Computed values

| formula | space group | case | method | remark | result |
|---|---|---|---|---|---|
| bare Ir(111) | - | O atom (in ClMoO2; bonded to Mo, and to Ir of the surface; one of 2 alike) of the adsorbed product of the step MoO2Cl2 → MoO2Cl* + Cl*, coverage 0.98 per nm² | r2SCAN ΔSCF on r2SCAN+rVV10 geometries | its lab check passed, but had no case like this; the product may have lower forms | O 1s binding energy (referenced to the Fermi level, calibrated to one measured line) 530.07 eV |
| hcp Ru(0001) / 7.3 N atoms per nm² / CsCl-type NiAl(110) junction | - | ordered bottom → top, 13:7 lateral supercell, strained ≤1.1%, close-packed directions in parallel | r2SCAN + Landauer transport | this method missed its lab check on sharp joins of pure metals; an idealized interface; a lower structure may exist | area-specific resistance 1.54 fΩ m²; average reflection probability R for electrons incident from the lower Ru side 74.5 %; average electron reflection probability on incidence from the upper NiAl 58.1 %; areal Landauer conductance 0.4305 ×10¹⁵ S/m² |
| bare RuAl(110) | - | Si atom (in BrSi; bonded to Br, and to 2 Ru of the surface) of reacted SiBr4 (split into BrSi (on Ru), 2 × Br (on Al and Ru) and Br (on Ru)), coverage 1.00 per nm² | r2SCAN ΔSCF on r2SCAN+rVV10 geometries | its lab check passed, but had no case like this; other products may be lower | Si 2p3/2 binding energy (referenced to the Fermi level, calibrated to one measured line) 99.66 eV |
| H3PO4(aq) | - | singlet, protonated at phosphoryl O ×3; ligand, in any protonation state: phosphate | ωB97M-V/SMD//B3LYP-D4 with no outer waters | - | highest occupied MO energy -11.411 eV; orbital energy of the possibly diffuse LUMO 0.732 eV; solvation free energy (continuum model) -77.8 kJ/mol; electric dipole moment (μ) 5.22 D |
| splitting of the BF2-OSi(OH)3 cluster (borosilicate glass model) at its B-O linkage by F⁻ in aqueous medium | - | 3 additional explicit water molecules, 1 M etchant, associative mechanism | r2SCAN-D4/SMD//B3LYP-D4 | this method missed its lab check | ΔG of the reactant complex vs. separated reactants (25 °C) 6.8 kJ/mol; Gibbs free energy of the first intermediate (adduct) relative to the separated reactants at 25 °C -57.2 kJ/mol; free energy of the hydrogen-transfer transition state TS2 with respect to the isolated reactants at 25 °C 17.6 kJ/mol; G_rel of intermediate 2 (adduct, 25 °C, reference: reactants at infinite separation) -10.0 kJ/mol; Gibbs energy of the third transition state relative to the separated reactants (B-F forms and B-O breaks, 25 °C) 50.9 kJ/mol; relative Gibbs energy of the post-reaction complex (25 °C, separated reactants as zero) -73.3 kJ/mol |
| amorphous HfO2 with 6.7 OH/nm² | - | reaction O-H* + Ru(tmm)(CO)3 → O-Ru(CO)3(tmm·H)* (Ru(tmm)(CO)3 = tricarbonyl(trimethylenemethane)ruthenium) at a full inhibitor layer of 3-hexyne (bound by hexyne + H* → C6H11*; 2.5 per nm²), A = 1.19 nm², P = 10 Pa | transition-state theory on HSE06-D3(BJ)//r2SCAN+rVV10 | not checked against measurements; one patch of a glass that a learned potential made; with estimated vibrations | Arrhenius activation energy for reaction from the adsorbed state (250 °C) 2.86 eV; log10 of the rate constant from the adsorbed state in s⁻¹ at 250 °C -15.7; log10 kr (reverse reaction, kr in s⁻¹) at 250 °C 0.6; lg(rf / s⁻¹) per site, reverse reaction excluded, T = 250 °C -24.4 |
| gas-phase electron-impact dissociative ionization MoO(OH)2 + e⁻ → O⁺ + Mo(OH)2 + 2e⁻ | - | - | CCSD(T)//ωB97X-D3(BJ) | not checked against measurements; a large triples correction; a ground state's spin is unsure | thermodynamic energy threshold E_thr at 0 K 20.31 eV |
| Sc-doped wurtzite GaN with Sc on 41.7% of cation sites | - | (0001) layer biaxially strained by 0%, one Ga28Sc20N48 quasirandom cell, no configurational averaging | HSE06 on r2SCAN+rVV10 geometries | this method missed its lab check | calculated E_gap (counting any defect levels) 3.82 eV |
| hcp Ru(0001) / 4 atomic planes of hcp Ti(0001) / fcc Rh(111) junction | - | stack listed bottom to top, 16:13:16 surface unit cells, maximum strain 1.2%, twist between close-packed rows of successive crystals 14° then 14° | PBEsol + Landauer transport | the same calculation in r2SCAN missed its lab check on sharp joins of pure metals; an idealized interface | area-specific resistance 1.88 fΩ m²; average reflection probability R for electrons incident from the lower Ru side 75.3 %; R̄ (incident from top Rh) 81.1 %; areal Landauer conductance 0.4163 ×10¹⁵ S/m² |
| gas-phase reaction BH2(OSiMe3) → BH + SiMe3(OH) | - | - | ωB97M-V//PBE0-D3(BJ) | not checked against measurements | molar enthalpy of reaction, Δ_rH_m, at 298 K 492.4 kJ/mol; Gibbs free energy change of the reaction at 298 K and 1 bar 450 kJ/mol; Gibbs free energy change of the reaction at 500 K and 1 bar 419 kJ/mol; Gibbs free energy change of the reaction at 700 K and 1 bar 389 kJ/mol |
| amorphous InGaZnO4 network | - | reaction Zn-O + H2O → Zn-OH + H-O of one molecule with one Zn-O bond, one typical site: 1.89 Å bond, attacked Zn with 4 O neighbors, leaving O with 2 Ga and 1 Zn neighbors, angles to the bond 114° and 128° | rev-vdW-DF2 on r2SCAN+rVV10 geometries | the same calculation in r2SCAN+rVV10 missed its lab check on reaction energies; a learned potential made the glass; other bonds change too; the search is unsure in glasses with a metal; the attacked bond doesn't fully break | product-state energy with the free molecule plus empty glass as the zero of energy (negative = more stable) 0.29 eV |
| bare W(110) versus amorphous SiO2 with 4.1 OH per nm² | - | initial uptake of HfCl4 after the inhibitor benzenethiol (100 Pa; a layer with a one-molecule gap in each cell wherever it stays), precursor at 10 Pa | transition-state theory on optB88-vdW//r2SCAN+rVV10 (no better than guessing on published processes) | r2SCAN+rVV10 missed its lab check on sticking probabilities; first steps on ideal surfaces, not a film's selectivity; one patch of a glass that a learned potential made; the slab has a lower form; this approach missed its lab check on selectivity; uptake on W(110) may be too high | log10 of the uptake rate ratio of W(110) to SiO2 at 150 °C 0.0; log10 of the uptake rate ratio of W(110) to SiO2 at 250 °C 0.0; log10 of the uptake rate ratio of W(110) to SiO2 at 350 °C 0.1 |
| pentatitanium trisilicide | #193 | substitutional Ru impurity at the Si site | PBEsol on r2SCAN geometries | not checked against measurements | dissolution energy of Ru with elemental bulk Ru and Si as reference states 1.97 eV |
| gaseous AlMe(NiPr2)⁻ | - | singlet, anion of: (diisopropylamido)(methyl)aluminium | ωB97X-D3(BJ) | - | zero-point vibrational energy 6.252 eV |
| SiI3CH2CHCH2 adsorbed on Ni/Si-terminated NiSi(010) (axes b < a < c) | - | - | rev-vdW-DF2 | - | shortest interfacial C–Si bond, adsorbate C to surface Si 1.93 Å; shortest interfacial I–Ni bond, adsorbate I to surface Ni 2.67 Å; maximum C-C bond length within the adsorbate 1.55 Å; carbon–silicon bond length in the adsorbate 1.87 Å; d_max(Si-I) within the adsorbate 2.53 Å |
| gas-phase dissociative electron attachment e⁻ + Cu(nacnac)(CO) → Cu(CO) + nacnac⁻ | - | nacnac: N,N'-dimethyl-2,4-pentanediiminato | r2SCAN-D4//ωB97X-D3(BJ) | not checked against measurements | thermodynamic energy threshold E_thr at 0 K 2.92 eV |